Q: What does r²SCAN on HSE06 geometries give for an interstitial Ru atom (Ru_i) in 4H-carborundum (4H polytype, charge +1, spin 1/2, about Cs symmetry, nucleus: C with 4 Si at 1.86 to 1.98 Å and 1 Ru at 2.35 Å, 2.35 Å from the atom with the most spin)?
A: The integrated spin magnetization in the atom's Voronoi volume is 0.065 electrons.

Task: estimate the PBEsol on HSE06 geometries result for the Ta–Al complex (Ta_Zr–Al_Zr) in monoclinic zirconium(IV) oxide (P21/c) (charge -1, spin 1/2, about C1 symmetry, nucleus: Zr with 7 O at 2.06 to 2.34 Å, 3.24 Å from the atom with the most spin).
Answer: integrated spin magnetization in the atom's Voronoi volume 0.099 electrons

Q: What does hybrid DFT (HSE06) give for a Mn substitutional on Hf (Mn_Hf) in HfZrO4 (hafnium zirconate) (Pc) (polar orthorhombic phase, Hf and Zr in alternate (001) planes, charge -1, spin 2, about C1 symmetry, nucleus: Mn with 6 O at 1.93 to 2.44 Å, part of the defect and with the most spin)?
A: The integrated spin magnetization in the atom's Voronoi volume is 3.862 electrons, the net s-electron spin within the atom's projector augmented-wave sphere is 0.029 electrons, the l = 1 component of the spin population in the atom's PAW sphere is 0.027 electrons and the d-projected spin magnetization within the atom's PAW sphere is 3.768 electrons.

Q: What does DD-PBE0 on HSE06 geometries give for a substitutional Mg dopant (Mg_Ge) in Ge (germanium) (at the measured lattice, charge -1, spin 1/2, about Cs symmetry, nucleus: Ge with 4 Ge at 2.42 to 2.46 Å, 2.42 Å from the atom with the most spin, mean of 2 alike) (remark: not fully relaxed; probably depends on the cell's size; sensitive to the k-mesh)?
A: The integrated spin magnetization in the atom's Voronoi volume is 0.021 electrons.

Task: estimate the DD-PBE0 on HSE06 geometries result for the Ga–Au complex (Ga_Si–Au_Si) in Si (elemental silicon) (charge -1, spin 1/2, about Cs symmetry, nucleus: Si with 4 Si at 2.35 to 2.37 Å, 2.36 Å from the atom with the most spin, mean of 2 alike).
Answer: integrated spin magnetization in the atom's Voronoi volume 0.039 electrons

Task: estimate the r²SCAN on HSE06 geometries result for the Nb–In complex (Nb_Hf–In_Hf) in m-hafnium(IV) oxide (charge +1, spin 1/2, about C1 symmetry, nucleus: Hf with 7 O at 2.04 to 2.23 Å, 2.23 Å from the atom with the most spin).
Answer: integrated spin magnetization in the atom's Voronoi volume -0.012 electrons

Q: What does r²SCAN on HSE06 geometries give for the NV center (v_C–N_C) in cubic diamond (carbon) (charge 0, spin 1/2, about Cs symmetry, nucleus: C with 4 C at 1.54 to 1.56 Å, 2.43 Å from the atom with the most spin, mean of 2 alike) (remark: may be spin-contaminated)?
A: The integrated spin magnetization in the atom's Voronoi volume is 0.038 electrons.

Q: What does DD-PBE0 on HSE06 geometries give for P on Ge's site next to P on Si's site in zinc-blende SiGe (F-43m) (an ordered alloy, charge +1, spin 1/2, about C3v symmetry, nucleus: P with 3 Si at 2.30 Å, part of the defect, 2.68 Å from the atom with the most spin)?
A: The integrated spin magnetization in the atom's Voronoi volume is 0.267 electrons.

Q: What does DD-PBE0 on HSE06 geometries give for the vacancy–As complex (v_Ga–As_Ga) in GaAs (gallium monoarsenide) (charge 0, spin 1/2, about C1 symmetry, nucleus: As with 3 Ga at 2.43 to 2.46 Å, with the most spin) (remark: probably depends on the cell's size)?
A: The integrated spin magnetization in the atom's Voronoi volume is 0.378 electrons.

Task: estimate the hybrid DFT (HSE06) result for the vacancy–Si complex (v_P–Si_Ga) in GaP (gallium monophosphide) (charge +1, spin 1/2, about Cs symmetry, nucleus: Si with 3 P at 2.29 Å, part of the defect and with the most spin) (remark: this charge is never the stable one).
Answer: integrated spin magnetization in the atom's Voronoi volume 0.378 electrons, net s-electron spin within the atom's projector augmented-wave sphere 0.068 electrons, l = 1 component of the spin population in the atom's PAW sphere 0.117 electrons and d-projected spin magnetization within the atom's PAW sphere -0.001 electrons

Task: estimate the DD-PBE0 on HSE06 geometries result for a Si substitutional on P (Si_P) in InP (indium monophosphide) (charge 0, spin 1/2, about Cs symmetry, nucleus: In with 3 P at 2.54 to 2.56 Å and 1 Si at 2.65 Å, 2.65 Å from the atom with the most spin) (remark: sensitive to the k-mesh).
Answer: integrated spin magnetization in the atom's Voronoi volume 0.069 electrons

Task: estimate the r²SCAN on HSE06 geometries result for the H–H complex (H_i–H_i) in zircon-type ZrSiO4 (charge +1, spin 1/2, about C1 symmetry, nucleus: Si with 4 O at 1.60 to 1.69 Å, 3.87 Å from the atom with the most spin) (remark: this charge is never the stable one).
Answer: integrated spin magnetization in the atom's Voronoi volume 0.001 electrons